Computed values

HSE06 hybrid DFT gives cubic TaHf3C4 (space group Pm-3m) (remark: doubtful: it includes the strain energy of another functional's geometry) a formation energy from the elements of -1.01 eV/atom. optB88-vdW gives hexagonal Mg3Y3PtSi2 (space group P-62m) (remark: doubtful: it includes the strain energy of another functional's geometry) a formation energy from the elements of -0.82 eV/atom. DFT (PBEsol) predicts that rhombohedral CdIn2SiO6 (space group R-3) has a formation energy from the elements of -1.80 eV/atom. r2SCAN meta-GGA predicts that tetragonal LaNbO4 (space group I41/amd) has a formation energy from the elements of -3.35 eV/atom.